Simulation summary

Calculations on an In atom (neighbours O at 2.12, 2.12, 2.27, 2.40 and 2.46 Å; H at 1.75 Å; nearest metal In at 3.23 Å; 1.75 Å from the defect) at an O vacancy holding one H (charge -1; as H on metal; the missing O was bonded to 2 In and 1 Ga; nearest metals Ga at 1.5 Å, In at 1.8 Å, In at 2.3 Å, Zn at 3.1 Å and Zn at 3.2 Å) in amorphous InGaZnO4 (cooled at 3 K/ps) with DFT (r2SCAN) (remark: not checked against measurements; a learned potential made the glass; it may ionize in a larger cell; metals trap two of the electrons, and in HSE06 such forms are almost never as stable as charge +1; without the cell's charged background, about 0.2 eV higher per unit of positive charge; with the core hole its sign may differ) yield an In 1s XPS binding energy shift (initial-state approximation) referenced to the mean of all In sites in the defect-free film of -0.30 eV and an initial-state In 1s core-level shift (CLS) from the same atom's binding energy in the pristine structure of -0.41 eV.